Computed values

Compound & Space group & Case & Functional & Remark & Result & observed \\
\hline
theta-Al2Cu & I4/mcm & - & SCAN & - & density of states N(E) averaged over approximately E_F ± 0.4 eV 0.328 states/eV per atom & - \\
HfSeTe & C2/m & Cm order with 58% unlike pairs & PBE+D3(BJ) & - & density of states N(E) averaged over approximately E_F ± 0.4 eV 0.181 states/eV per atom; total energy with respect to the P3m1-ordered phase -0.326 meV/atom & - \\
WMoSi4 & Cmme & - & r²SCAN & - & density of states N(E) averaged over approximately E_F ± 0.4 eV 0.089 states/eV per atom & - \\
ordered In₂Se₀.₅S₀.₅ & P3m1, No. 156 & - & LDA & - & density of states N(E) averaged over approximately E_F ± 0.4 eV 0.290 states/eV per atom & - \\
NbMo₃S₈ & Pmm2, No. 25 & - & GFN1-xTB (tight binding) & doubtful: it relaxed to a cell whose proportions differ from the given one's by over 8% & density of states N(E) averaged over approximately E_F ± 0.4 eV 0.309 states/eV per atom & - \\
MnFeP₂ & Pmc2₁, No. 26 & - & AM05 & - & density of states N(E) averaged over approximately E_F ± 0.4 eV 0.746 states/eV per atom; degree of spin polarisation around E_F -21.83 %; maximum local spin moment 0.580 Bohr magnetons & - \\
Hf₂NbN₃ & I4/mmm, No. 139 & - & LDA & doubtful & density of states N(E) averaged over approximately E_F ± 0.4 eV 0.356 states/eV per atom & - \\
GaAlBP₃ & Cm, No. 8 & - & LDA & - & density of states N(E) averaged over approximately E_F ± 0.4 eV 0.185 states/eV per atom & - \\
CrN (chromium mononitride) & I4/mmm, No. 139 & - & PW91 & - & density of states N(E) averaged over approximately E_F ± 0.4 eV 0.492 states/eV per atom; maximum local spin moment 2.214 Bohr magnetons & CrN (phase not stated): ordered moment = 2.4 μB (for Cr, 77 K) \\
Fe8PtNi3 & P-3m1 & - & PBEsol & - & density of states N(E) averaged over approximately E_F ± 0.4 eV 1.131 states/eV per atom; degree of spin polarisation around E_F -46.53 %; maximum local spin moment 2.628 Bohr magnetons & - \\
Ba2MnHgS4 & P4/mmm & spins alternating (100) planes & PBE & - & density of states N(E) averaged over approximately E_F ± 0.4 eV 0.224 states/eV per atom; maximum local spin moment 3.521 Bohr magnetons & - \\
CoNi₃Si₈ & Pm3̄m, No. 221 & -1.5% (111) biaxial strain & PBE & doubtful & density of states N(E) averaged over approximately E_F ± 0.4 eV 0.182 states/eV per atom & - \\